gas-phase formation of MoO$_{2}$(CH$_{3}$O)Cl and HCl from MoO$_{2}$Cl$_{2}$ and CH$_{3}$OH by protonolysis / transition-state theory with Eckart tunneling on r²SCAN-D4//ωB97X-D3(BJ) (remark: the same calculation in ωB97M-V missed its lab check on rates) / log10 of the rate constant in cm³ molecule⁻¹ s⁻¹ (100 °C, high-pressure limit) -16.8 / log10 of the rate constant in cm³ molecule⁻¹ s⁻¹ (200 °C, high-pressure limit) -16.2 / log10 of the rate constant in cm³ molecule⁻¹ s⁻¹ (300 °C, high-pressure limit) -15.9 / log10 of the rate constant in cm³ molecule⁻¹ s⁻¹ (400 °C, high-pressure limit) -15.6
the reaction Mo(PhEt)2* → Mo(cyclo[C(CHCH3)CHCHCHCHCH])(PhEt)* + H* on Mo(321), PhEt: ethylbenzene / optB88-vdW//rev-vdW-DF2 (remark: this method puts whole depositions too far uphill; close to its periodic image, so may depend on the cell's size) / reaction energy (each species adsorbed separately) -0.68 eV
monoclinic IGZO (InGaZnO$_{4}$) [P2/m, no. 10], $\mathrm{N_{O}}$-$\mathrm{H_{i}}$, Ga and Zn ordered in rows, charge 0, Cs symmetry, local vibrational mode: the highest of 3, mainly a stretch of N-H / r²SCAN / harmonic wavenumber 3516 cm-1 / harmonic wavenumber (D in place of the defect's H) 2558 cm-1 / harmonic wavenumber (¹⁵N in place of ¹⁴N at the defect's N) 3509 cm-1
reaction Al(Me-amd)(CH3)* → Al(Me-amd)* + CH3* on Al-terminated RuAl(100), Me-amd: N,N'-dimethylacetamidinate / RPBE//rev-vdW-DF2 (remark: this method puts whole depositions too far uphill) / reaction energy (each species adsorbed separately) 0.40 eV
aqueous equilibrium [NbO(OH)4(H2O)]⁻ + C2H2O4 ⇌ [NbO(C2O4)(OH)2(H2O)]⁻ + 2 H2O, ligand, in any protonation state: oxalate / r²SCAN-D4/SMD//B3LYP-D4 with 12 explicit outer waters (remark: not checked against measurements, and ωB97M-V/SMD's mean absolute error on binding constants is 1.8 log units) / log10 of the equilibrium constant at 25 °C 12.7
free-standing HfO$_{2}$ slab (parent phase: tetragonal P42/nmc, orientation: (112), cation layers: 8), 2 O removed from each face of the 36 Å² slab cell with 2 F added for each one, indexed using cell edges of 3.6, 3.6 and 5.2 Å / r²SCAN+rVV10 (remark: not checked against measurements; it may have no barrier to the lower form; only metastable) / mean cation Bader charge in cation layer 7 (counted from the face with the higher vacuum level) 2.68 e / mean cation Bader charge in cation layer 8 (counted from the face with the higher vacuum level) 2.70 e
AlN(10-10), with one NH2 on each top Al and one H on each top N, band of the antisymmetric N-H stretch of weakly hydrogen-bonded NH2 bonded to Al and Hf (one mode per cell) at the reacting site after the step N-H* + Hf(NMe2)4 → N-Hf(NMe2)3* + HNMe2, 0.9 nm² cell / GGA-PBEsol (remark: the product may have lower forms) / mean length of the stretching bonds 1.034 Å
ClF$_{3}$ adsorbed on Si(111)-(1×1)-H with monolayer H termination of the top Si atoms, coverage 0.87 per nm², reacted: split into FCl (unbound) and 2 × F (on Si), 2 Cl-F bonds opened / HSE06-D3//r²SCAN+rVV10 (remark: not checked against measurements; other products may be lower) / reactive adsorption energy from the gas (negative if exothermic) -6.19 eV
Si$_{30}$C$_{10}$O$_{55}$H$_{30}$ supercell representing OSG (SiCOH) with 1 terminal methyl per 3 Si, one CH4 molecule, guest at the transition state in a single cell's bottleneck, centred 1.74 Å from the closest atom of the undisturbed network, shortest nonbonded contact H···H = 2.02 Å / r²SCAN+rVV10 (remark: the glass is a bond-switching model) / harmonic wavenumber of the guest with the glass held still (13th highest mode) 130 cm-1 / harmonic wavenumber of the guest with the glass held still (14th highest mode) 100 cm-1
an O vacancy near the interface of orthorhombic Hf0.5Zr0.5O2(100) on amorphous SiO2, 0.7 Å into the orthorhombic Hf0.5Zr0.5O2 from interface 1, total charge 0, reaction: the O vacancy + H2 → 2 H on its cations / RPBE (remark: one path at one site in one model; the start was held apart, and is no minimum; the H2 is bound to the site; not checked against measurements) / energy of the initial state relative to the neutral site alone and H2 in the gas 0.99 eV
e + BH$_{2}$(CF$_{3}$) → H + BH(CF$_{3}$)+ + 2e (dissociative ionization, gas phase) / CCSD(T)//ωB97X-D3(BJ) (remark: not checked against measurements) / thermochemical threshold energy at 0 K 13.43 eV
non-crystalline In–Ga–Zn oxide with [In]:[Ga]:[Zn] = 1:1:4, O atom (neighbours Zn at 1.87 Å (which has 4 O), Zn at 1.89 Å (4 O), Zn at 1.89 Å (5 O); 1.98 Å from the defect) at an O vacancy (charge +2; the missing O was bonded to 1 Ga and 3 Zn; nearest metals Zn at 1.8 Å, Zn at 2.3 Å, Zn at 2.3 Å, Ga at 2.3 Å and Ga at 3.2 Å) / r²SCAN with a full core hole (remark: such values missed their lab check; a learned potential made the glass; includes a lasting rearrangement of the glass) / shift of the onset of the O K-edge absorption (relative to the same atom without the defect) -0.16 eV / shift of the centroid of the O K-edge absorption (relative to the same atom without the defect) -0.11 eV
vacuum-separated Hf$_{0.5}$Zr$_{0.5}$O$_{2}$ (100) slab containing 8 cation layers and constructed from the monoclinic structure (space group P21/c), Hf/Zr/Hf/Zr plane sequence, bare faces / one-shot HSE06 on r²SCAN+rVV10 orbitals and geometries (remark: not checked against measurements; the k-mesh can miss a band edge) / ionisation energy (mean of both faces) 8.27 eV / electron affinity (mean of both faces) 3.10 eV / calculated band gap (counting any surface states) 5.17 eV
W adatom on W(310) (bcc), ideal truncation of the bulk crystal / r²SCAN + transition-state theory with r²SCAN vibrations (remark: this method missed its lab check) / log10 of the defect's own diffusion coefficient in cm²/s at 300 °C (across [001]) -27.5 / log10 of the surface mass-transport diffusivity δD in cm³/s at 100 °C (across [001]) -53.3 / log10 of the surface mass-transport diffusivity δD in cm³/s at 300 °C (across [001]) -37.8 / log10 of the surface mass-transport diffusivity δD in cm³/s at 400 °C (across [001]) -33.5
vanadium on Mo's site in free-standing monolayer MoS2 (2H) under 4% biaxial tension / HSE / highest stable charge 0.00 e / lowest stable charge -1 e
MgNiGe [Pnma], (111) top surface, current in that plane and perpendicular to [1-10], single crystal with fully diffuse surfaces / r²SCAN + a Boltzmann size-effect model (remark: not checked against measurements; its bulk resistivity comes from a calculation that missed its lab check) / thin-film resistivity at 295 K (5 nm thick) 35.7 μΩ cm / thin-film resistivity at 295 K (10 nm thick) 26.6 μΩ cm / thin-film resistivity at 295 K (20 nm thick) 21.7 μΩ cm
bare MgO (100) substrate, surface Mg atom (bonded to 4 O, and to 2 F of the adsorbate; 0.2 Å above the adsorbate-free surface's top heavy atom) beside reacted F2 (split into 2 × F (on Mg)), coverage 0.71 × 10¹⁴ cm⁻² / PBEsol ΔSCF on r²SCAN+rVV10 geometries (remark: its lab check passed, but had no case like this; its calibration, in a metal, may not carry over; other products may be lower) / core-level Mg 2p3/2 binding energy (from the vacuum level of the adsorbate-free surface, calibrated to one measured line) 53.98 eV
elementary step SiH$_{2}$I$_{2}$* → SiH$_{2}$I* + I* on the Si-terminated (111) surface of CoSi$_{2}$ at a preadsorbed Si coverage of 16.1 nm⁻², 1.12 nm² surface supercell / optB88-vdW//rev-vdW-DF2 (remark: the same calculation in rev-vdW-DF2 missed its lab check on clean surfaces' barriers) / activation barrier from the adsorbed reactant 0.49 eV / reverse activation barrier from the separately adsorbed products 1.56 eV / energy of the transition state relative to the gas-phase reactant -0.12 eV / energy of the transition state less that on the clean surface, both relative to the gas 0.05 eV
the gas-phase reaction ZrEtCl3 → ZrHCl3 + C2H4 / ωB97M(2)//PBE0-D3(BJ) (remark: not checked against measurements; the saddle lies below the separated products) / activation enthalpy at 298 K (one step) 120.5 kJ/mol
AlSb [F-43m], Zr on Al's site, with the pure elements as reservoirs / r²SCAN+rVV10 with HSE06 band edges (remark: not checked against measurements) / formation energy with Fermi level in mid gap 1.22 eV / most stable charge with Fermi level in mid gap 1 e
(101) surface of α-cristobalite SiO$_{2}$ with a single-silanol density of 4.9 nm⁻², etch step (*O)3Si(SH) + HCl(g) → (*O)2SiCl(SH) + *OH (HCl breaking the Si-O back bond), 1.63 nm² supercell / r²SCAN+rVV10 / length of the new Si-Cl bond in the product 2.06 Å / length of the new O-H bond in the product 0.96 Å
second transition state in the aqueous cleavage of the Si-N bond of SiH2(NH2)-NHSiH3 (a cluster model of hydrogen-rich nitride or polysilazane) by H3PO4, 3 further explicit waters, etchant at 1 mol/L, associative path; at this point: 2 H transfers / ωB97M-V/SMD//B3LYP-D4 / Si-N Wiberg bond order (bond to the leaving group) 0.67 / intrinsic atomic orbital charge on the central Si 1.24 e / intrinsic atomic orbital charge on the leaving N -1.07 e
lone Ta atom on a substrate-free pristine 1H-MoSe$_{2}$ single layer / r²SCAN+rVV10 (remark: this method missed its lab check; the top is a crossing of two electronic states; the highest hop lies on one face, not in the crossing) / energy relative to the free atom (at the transition state for passing through) -2.12 eV / energy relative to bulk Ta (at the transition state for passing through) 6.18 eV
Ti on Mo's site beside an adatom of H in free-standing monolayer 2H-MoTe2 / rev-vdW-DF2 (remark: the same atoms are lower as another defect; not checked against measurements) / binding energy (positive if they attract) (between neutral defects) 1.15 eV
gaseous TiCl(OH), name: chloro(hydroxo)titanium / B2GP-PLYP-D3(BJ)//ωB97X-D3(BJ) (remark: not checked against measurements; spin-contaminated) / vertical electron affinity 0.67 eV / adiabatic electron affinity 0.70 eV / anion vertical detachment energy 0.72 eV
bare Pt(111), MoCl5 adsorbed on a full inhibitor layer of acetylacetone (enol) (bound by Hacac → C5H7O2* + ½ H2; 2.4 per nm²), 1.67 nm² cell / rev-vdW-DF2//r²SCAN+rVV10 (remark: not checked against measurements) / molecular adsorption energy (negative if bound) -0.68 eV
gas-phase reaction Ni(EtCp)2 + H2O → Ni(EtCp)(OH) + EtCpH / PBE0-D3(BJ) (remark: not checked against measurements) / reaction enthalpy at 298 K 94.6 kJ/mol / reaction entropy at 298 K and 1 bar 51 J/(mol K)
decomposition of chemisorbed or physisorbed NHCH$_{2}$CH$_{2}$N to surface-bound NCH$_{2}$CH$_{2}$N and H on Al/Ni-terminated NiAl(110) / rev-vdW-DF2 (remark: not checked against measurements) / reaction energy (each species adsorbed separately) -0.05 eV
amorphous In-Zn-O with In:Zn = 1:3, O atom (neighbours Zn at 2.01 Å (which has 4 O), Zn at 2.03 Å (4 O), Zn at 2.06 Å (5 O), In at 2.24 Å (4 O), Zn at 2.29 Å (5 O); 3.38 Å from the defect) at an O vacancy (charge +1; the missing O was bonded to 2 In and 2 Zn; nearest metals In at 1.8 Å, Zn at 2.3 Å, In at 2.6 Å, Zn at 3.2 Å and Zn at 3.3 Å) / HSE06 on r²SCAN geometries (remark: a learned potential made the glass; it may ionize in a larger cell; this form is never the stable one in HSE06) / net s spin on the atom (in its PAW sphere) 0.005 electrons / net p spin on the atom (in its PAW sphere) 0.036 electrons
an extra Al atom in amorphous AlN, Fermi level at mid-gap / r²SCAN (remark: not checked against measurements; a learned potential made the glass; an electronic state is unsure) / most stable charge state 1 e
layered hexagonal (held flat) Al0.67Sc0.33N with compensating vacancies on 4.17% of the cation sites and compensating vacancies on 4.17% of the N sites, stress-free, one quasi-random Al30Sc16N46 cell / HSE06 on r²SCAN+rVV10 geometries (remark: this method missed its lab check) / calculated band gap (counting any defect levels) 1.97 eV
Mo(OAc)$_{2}$⁺ + OAc + 2e⁻ channel in electron ionization of gas-phase Mo(OAc)$_{3}$ / PBE0-D3(BJ)//ωB97X-D3(BJ) (remark: not checked against measurements) / thermochemical threshold energy at 0 K 11.20 eV